Ag3Sb (space group Pmmn), Pb(Ag) (site 1 of 2), 4.17% Pb-doped by revPBE => density of states within about 0.4 eV of the Fermi level 0.246 states/eV per atom
Ba2TaSnO6 (space group P4/mmm), In(Sn), 1 of 4 replaced by DFT-LDA => density of states within about 0.4 eV of the Fermi level 0.053 states/eV per atom
NbAsP (space group C2/m), Cl(P), 1 of 12 replaced by DFT-LDA => density of states within about 0.4 eV of the Fermi level 0.233 states/eV per atom
Ba2TaZrO6 (space group P4/mmm), neutral V(O) (next to 2 Zr), simulation box of 30 atoms by GGA-PBEsol => density of states within about 0.4 eV of the Fermi level 0.248 states/eV per atom
La2CoIn8 (space group P4/mmm), Pb substituting for In (site 3 of 3), 6.25% Pb by vdW-DF-cx => density of states within about 0.4 eV of the Fermi level 0.501 states/eV per atom
TiNiSi4 (space group R-3m), Ge(Si) (7-fold site), 1 of 16 replaced by AM05 => density of states within about 0.4 eV of the Fermi level 0.352 states/eV per atom
Ga4As3Bi (space group Pmm2), Si substituting for As (site 1 of 2), 16.7% Si by GGA-PBEsol => density of states within about 0.4 eV of the Fermi level 0.154 states/eV per atom
MnBi (space group P63/mmc), (11-20) surface, 4.3 Å film by DFT-LDA => density of states within about 0.4 eV of the Fermi level 0.674 states/eV per atom, spin polarisation near the Fermi level 2.23 %, largest spin moment on one atom 4.020 μB
W2GeSi3 (space group Cmmm) by DFT-LDA => density of states within about 0.4 eV of the Fermi level 0.162 states/eV per atom
SnMoSe2S2 (space group Pm) by LDA (VWN) => density of states within about 0.4 eV of the Fermi level 0.333 states/eV per atom
delta3-MoN, Se(N) (site 2 of 2), 12.5% Se-doped by r2SCAN meta-GGA => density of states within about 0.4 eV of the Fermi level 0.408 states/eV per atom
Ti2NbVSi8 (space group Pmm2) by r2SCAN meta-GGA => density of states within about 0.4 eV of the Fermi level 0.386 states/eV per atom
CaN2 (space group I4/mmm) by GGA-PBE => density of states within about 0.4 eV of the Fermi level 0.449 states/eV per atom
antifluorite Mg2Sn (space group Fm-3m), Al(Sn), 1 of 8 replaced by SCAN => density of states within about 0.4 eV of the Fermi level 0.151 states/eV per atom
Fe2Co3Ni3 (space group P4mm) by LAK => density of states within about 0.4 eV of the Fermi level 0.575 states/eV per atom, spin polarisation near the Fermi level -59.62 %, largest spin moment on one atom 3.056 μB
Hf3AsPS3 (space group P-6) by GGA-PBE => density of states within about 0.4 eV of the Fermi level 0.182 states/eV per atom
SrLiFeO3 (space group P2/m), F substituting for O (site 4 of 4), 16.7% F by WC => density of states within about 0.4 eV of the Fermi level 0.339 states/eV per atom, spin polarisation near the Fermi level -92.46 %, net spin moment of the cell 5 μB, largest spin moment on one atom 2.222 μB
PdNiSi2 (space group Pmn2_1), neutral V(Ni), simulation box of 32 atoms by r2SCAN meta-GGA => density of states within about 0.4 eV of the Fermi level 0.277 states/eV per atom
LaAlGe (space group I4_1md), neutral Ge(Al), simulation box of 30 atoms by GGA-PBEsol => density of states within about 0.4 eV of the Fermi level 0.355 states/eV per atom
NiAsP (space group Pca2_1), neutral V(Ni), simulation box of 24 atoms by GGA-PBEsol => density of states within about 0.4 eV of the Fermi level 0.359 states/eV per atom
InAlPSb (space group R3m) by DFT-LDA => density of states within about 0.4 eV of the Fermi level 0.103 states/eV per atom
ScRu (space group R-3m) by LAK => density of states within about 0.4 eV of the Fermi level 0.787 states/eV per atom
TaMoSSe3 (space group P3m1) by PBE+D3(BJ) => density of states within about 0.4 eV of the Fermi level 0.358 states/eV per atom
Ga2Al2N2AsP (space group P2) by GGA-PBE (remark: doubtful) => density of states within about 0.4 eV of the Fermi level 0.089 states/eV per atom
kotulskite (PdTe), Au(Pd), 1 of 16 replaced by r2SCAN meta-GGA => density of states within about 0.4 eV of the Fermi level 0.500 states/eV per atom
TaNbCN (space group P3) by GGA-PBE => density of states within about 0.4 eV of the Fermi level 0.363 states/eV per atom
L12 Ni3Si by GGA-PBEsol (remark: doubtful) => density of states within about 0.4 eV of the Fermi level 0.496 states/eV per atom
TaWSSe3 (space group P3m1), neutral V(S), simulation box of 24 atoms by PBE+D3(BJ) => density of states within about 0.4 eV of the Fermi level 0.421 states/eV per atom
ZrTi5N6 (space group C2/m) by GGA-PBE => density of states within about 0.4 eV of the Fermi level 0.426 states/eV per atom
SrCu4As2 (space group R-3m), S substituting for As, 12.5% S by GGA-PBE => density of states within about 0.4 eV of the Fermi level 0.234 states/eV per atom
Ru (space group Cmcm) by GGA-PBE => density of states within about 0.4 eV of the Fermi level 0.816 states/eV per atom
Sn2GeTe5Se, isolated sheet by r2SCAN meta-GGA => density of states within about 0.4 eV of the Fermi level 0.432 states/eV per atom, energy of mixing from Sn2GeSe6 and Sn2GeTe6 as such sheets 19.14 meV/atom